Formula	System	Method	Remark	γ$_{DW}$ [mJ/m²]	Areal energy barrier for rigid domain-wall motion by one step [mJ/m²]
the 180° domain wall on (10-10) in R3c LiNbO3	the X wall, at -3% biaxial strain across the polar axis	HSE06 on r2SCAN+rVV10 geometries	not checked against measurements; the cell's two walls differ	213.7	27.8